{"compound": "BiNi₂O₄", "space_group": "Fd3̄m, cubic", "method": "HSE06", "maximum absolute site-projected moment within Ni spheres [μB]": 1.67}
{"compound": "Ce₄S₃Cl", "space_group": "Cmmm, orthorhombic", "method": "r2SCAN", "ΔH_f [eV/atom]": -2.20}
{"compound": "monoclinic Lu₄Al₂O₉", "method": "r²SCAN shifted to the HSE06 gap", "refractive index n (λ → ∞)": 1.84, "optical permittivity ε_opt": 3.38, "index of refraction at 589 nm": 1.86, "optical anisotropy Δn in the long-wavelength limit": 0.020, "birefringence at a wavelength of 589 nm": 0.021, "Abbe value": 53}
{"compound": "Co₃FeO₈", "space_group": "Cc, monoclinic", "method": "r²SCAN+U", "average electron effective mass [m0]": 4.90}
{"compound": "RbAlBP₂O₈(OH)", "space_group": "P2₁/c, monoclinic", "method": "r2SCAN", "mean atoms-in-molecules (AIM) basin volume for Rb [Å3]": 26.5, "mean atoms-in-molecules (AIM) basin volume for Al [Å3]": 3.2, "mean atoms-in-molecules (AIM) basin volume for H [Å3]": 3.0, "mean atoms-in-molecules (AIM) basin volume for B [Å3]": 1.1, "mean atoms-in-molecules (AIM) basin volume for P [Å3]": 2.7, "mean atoms-in-molecules (AIM) basin volume for O [Å3]": 15.2}
{"compound": "Ba2Cd(BO3)2", "space_group": "C2/m", "method": "r2SCAN", "average electron effective mass [m0]": 0.48}
{"compound": "LaMgCrSnO6", "space_group": "Pc", "method": "r²SCAN+U", "nearest-neighbour Cr–O distance [Å]": 1.96, "nearest-neighbour Sn–O distance [Å]": 2.03, "nearest-neighbour Mg–O distance [Å]": 2.16, "nearest-neighbour La–O distance [Å]": 2.33}
{"compound": "MnSnSb", "space_group": "Fmmm, orthorhombic", "method": "r2SCAN", "DOS at E_F with SOC [per eV per atom]": 0.49}